compound & symmetry & case & functional & remark & result \\
\hline
Hf4Co2NiPt & Pm & - & HSE06 & - & theoretical energy gap 0.0 eV \\
tetragonal Bi2Ba3Se7 & I4/mmm & - & MACE-MPA-0 (machine-learned potential) & without LO-TO splitting & highest-frequency Γ mode without LO–TO splitting 214 1/cm \\
hexagonal CoTi3Hf3SeS & P-6 & +0.8% biaxial strain parallel to (0001) & r2SCAN & - & volume 16 Å³/atom \\
monoclinic BClBrI & P21/m & +1% biaxial strain parallel to (010) & LDA & - & theoretical energy gap 3.3 eV \\
2H-silver aluminum oxide & - & +2.4% shear deformation between [11-20] and [1-100] & r2SCAN & doubtful: two programs disagree under PBEsol & orientationally averaged effective hole mass (harmonic average) 2.575 m_e \\
monoclinic IrCaSr2S6 & P21/c & - & PBEsol & - & formation energy -1.3 eV/atom \\
monoclinic Hf5TeS3 & Cm & - & PET-MAD-S 1.6 (machine-learned potential) & - & incompressibility 93 GPa \\
trigonal ZnBAsO5 & P3121 & - & r2SCAN & - & formation energy -1.7 eV/atom \\
orthorhombic Al3InP3Sb & Pmm2 & - & PBEsol & - & volume 24 Å³/atom \\
rhombohedral Hg2Cd2KP3 & R-3m & - & PET-MAD-S 1.6 (machine-learned potential) & without LO-TO splitting & highest-frequency Γ mode without LO–TO splitting 244 1/cm \\
hexagonal Lu2TeS & P63/mmc & - & LDA & - & formation energy -1.7 eV/atom \\
tetragonal PdSrGe3 & I4mm & - & PBEsol & - & incompressibility 82 GPa \\
Zr2Ta2C3 & C2/m & - & PET-OMat-S (machine-learned potential) & - & lowest Γ-point phonon frequency excluding acoustic modes (imaginary reported as negative) 127.4 1/cm \\
TaW3Se8 & P-6m2 & +2% uniaxial strain along [11-20] & HSE06+D3(BJ) & - & mean density of states in a window of roughly ±0.4 eV centred on EF 0.150 states/eV per atom \\
orthorhombic MoWO4 & Amm2 & - & rev-vdW-DF2 & without LO-TO splitting & highest-frequency Γ mode without LO–TO splitting 707 1/cm \\
rhombohedral ScB6As7 & R3 & - & PBEsol & - & orientationally averaged effective hole mass (harmonic average) 0.371 m_e; VRH shear modulus G 47.05 GPa; E_Hill 123.7 GPa; elastic stiffness constant C11 163.7 GPa; elastic stiffness constant C12 75.51 GPa \\
rhombohedral In3SrBa2Si3H3 & R3 & - & r2SCAN & - & onset of the high-absorption region (α ≥ 10/μm) 1.405 eV; R(589 nm) 43.79 %; n at 589 nm 4.543; optical extinction coefficient at a wavelength of 589 nm 1.267; n at 193 nm 0.918; optical extinction coefficient at a wavelength of 193 nm 1.784 \\
orthorhombic Zn4PbS4Te & Imm2 & - & PET-OMat-S (machine-learned potential) & - & formation energy -0.6 eV/atom \\
1T-TaTe2 & P-3m1 & - & r2SCAN+rVV10 & - & incompressibility 34 GPa \\
tetragonal Ni4Co5 & I4/mmm & +0.75% shear deformation between [001] and [110] & PBEsol & - & net magnetization 1.2 Bohr magnetons per atom \\
monoclinic NbTiSi4 & C2/m & (001) in-plane biaxial strain of +3%, no out-of-plane cell relaxation & r2SCAN & doubtful & energy relative to the unstrained structure 23.44 meV atom⁻¹ \\
trigonal Mn2PbF6 & P-31m & spins antiparallel between neighbouring (11-20) planes & r2SCAN & - & volume 15 Å³/atom \\
tetragonal Ru3NbTaCa & I4/mmm & - & r2SCAN & doubtful: it includes the strain energy of another functional's geometry & formation energy -0.3 eV/atom \\
tetragonal PdBaSiGe2 & I4mm & - & PET-OMAD-S (machine-learned potential) & - & volume 21 Å³/atom \\